First-principles data

compound  symmetry  functional  average distance from Cl to its 12 nearest neighbors [angstrom]  average distance from I to its 12 nearest neighbors [angstrom]
ordered BaI₀.₂₅Cl₁.₇₅  Pm  LDA  3.469  3.596